DFT results

We ran Boltzmann equation in PET-MAD, on a structure that the potential relaxed and DFT didn't on orthorhombic ZnGa2GeN4 in No. 31 (temperature: 300) and found that its mean lattice thermal conductivity at 300 K by the Boltzmann equation in a learned potential is 95.33 W/(m K), its lattice thermal conductivity in its best direction at 300 K by the Boltzmann equation in a learned potential is 97.76 W/(m K), its lattice thermal conductivity in its worst direction at 300 K by the Boltzmann equation in a learned potential is 91.47 W/(m K), its ratio of the best direction's lattice thermal conductivity to the worst's at 300 K by the Boltzmann equation in a learned potential is 1.07, its mean lattice thermal conductivity with one isotope of each element at 300 K by the Boltzmann equation in a learned potential is 104.84 W/(m K) and its mean width of the phonons, as a share of their frequency, at 300 K by the Boltzmann equation in a learned potential is 0.45 %.

When a (102)-oriented surface of tetragonal WTc intermetallic in No. 131 is calculated with r²SCAN, the work function is 4.54 eV.

When orthorhombic MnGe3O8 in No. 65 (temperature: 300, mass of: Mn, mass: 28.0) is calculated with Boltzmann equation in r²SCAN, with Mn's mass set to 28 (remark: without scattering by spins), the lattice thermal conductivity along b at 300 K by the Boltzmann equation in r2SCAN, with one element's mass changed is 30.74 W/(m K) and the lattice thermal conductivity along c at 300 K by the Boltzmann equation in r2SCAN, with one element's mass changed is 44.13 W/(m K).

When monoclinic titanium ruthenium oxide (Ti3Ru2O11) in No. 15 is calculated with r²SCAN, the shear modulus is 105 GPa and the Young's modulus is 266 GPa.